{"formula": "cleavage of cyclo[CH(SiCl2)CHCHCHCH]* to give C5H5* and SiCl2* over Si-terminated PtSi(011) (unit cell with b < a < c)", "xc": "harmonic transition-state theory on RPBE//rev-vdW-DF2", "log10 of the forward rate constant in s⁻¹ (200 °C)": 0.0, "log10 of the forward rate constant in s⁻¹ (300 °C)": 2.4, "log10 of the forward rate constant in s⁻¹ (400 °C)": 4.1, "log10 of the backward rate constant in s⁻¹ (300 °C, per site at unit coverages)": 4.2}